La2PtAs2 (P63/mmc), -3% biaxial strain in the (0001) plane; r²SCAN; perpendicular strain ε⊥ along the (0001) normal: 3.175 %
rhombohedral BC2V6 (R-3, rhombohedral), -0.5% biaxial strain in the (0001) plane; r²SCAN; perpendicular strain ε⊥ along the (0001) normal: 0.207 %